c-Si (Fd-3m) containing 1.5×10²¹ N atoms per cm³ on lattice sites (3.12 at.%), periodic array of neutral dopants, at the undoped r2SCAN lattice, a competing form, site symmetry -43m / r²SCAN (remark: not checked against measurements) / energy relative to the preferred form with site symmetry 3m: 0.18 eV / mean nearest-neighbor distance of N: 2.043 Å / displacement of N from the lattice site: 0.00 Å
SiC (polytype 4H, P63mc) with 7.6×10²⁰ cm⁻³ of Al impurities at 1.56% occupancy of the Si sublattice, periodic array of neutral dopants, site beside 4 C (hexagonal), at the undoped r2SCAN lattice, a competing form, moved to the site beside 4 C (quasi-cubic), site symmetry 3m / r²SCAN (remark: not checked against measurements) / energy relative to the preferred form with site symmetry 3m: 0.00 eV / mean nearest-neighbor distance of Al: 1.975 Å / displacement of Al from the lattice site: 0.00 Å
SiC (polytype 4H, P63mc) with 3.8×10²⁰ cm⁻³ of N impurities at 0.781% occupancy of the C sublattice, periodic array of neutral dopants, site beside 4 Si (hexagonal), at the undoped r2SCAN lattice, a competing form, moved to the site beside 4 Si (quasi-cubic), site symmetry 3m / r²SCAN (remark: not checked against measurements) / energy relative to the preferred form with site symmetry 3m: 0.03 eV / mean nearest-neighbor distance of N: 1.913 Å / shortest nearest-neighbor distance of N: 1.912 Å / longest nearest-neighbor distance of N: 1.913 Å / displacement of N from the lattice site: 0.00 Å
P63mc 4H-SiC with 2.08% N occupancy of the Si sublattice (1.0×10²¹ cm⁻³), periodic array of neutral dopants, site beside 4 C (hexagonal), at the undoped r2SCAN lattice, second-lowest competing form, site symmetry m / r²SCAN (remark: not checked against measurements) / energy relative to the preferred form with site symmetry 3m: -0.01 eV / mean nearest-neighbor distance of N: 1.806 Å / shortest nearest-neighbor distance of N: 1.593 Å / longest nearest-neighbor distance of N: 2.438 Å / displacement of N from the lattice site: 0.34 Å / magnetic moment per dopant: 1 μB
P63mc 4H-SiC with 2.08% Sb occupancy of the Si sublattice (1.0×10²¹ cm⁻³), periodic array of neutral dopants, site beside 4 C (hexagonal), at the undoped r2SCAN lattice, a competing form, moved to the site beside 4 C (quasi-cubic), site symmetry 3m / r²SCAN (remark: not checked against measurements) / energy relative to the preferred form with site symmetry 3m: 0.01 eV / mean nearest-neighbor distance of Sb: 2.062 Å / shortest nearest-neighbor distance of Sb: 2.061 Å / longest nearest-neighbor distance of Sb: 2.063 Å / displacement of Sb from the lattice site: 0.01 Å